Computed values

ωB97M-V//PBE0-D3(BJ) run on gas-phase reaction SnMe3(NMe2) → SnMe2(NMe2) + Me finished: bond dissociation enthalpy at 298 K = 278.5 kJ/mol, Gibbs energy of reaction at 298 K and 1 bar = 232 kJ/mol, Gibbs energy of reaction at 500 K and 1 bar = 199 kJ/mol, Gibbs energy of reaction at 700 K and 1 bar = 167 kJ/mol
ωB97M(2)//PBE0-D3(BJ) run on gas-phase reaction SiH3I → SiH3 + I finished: bond dissociation enthalpy at 298 K = 308.7 kJ/mol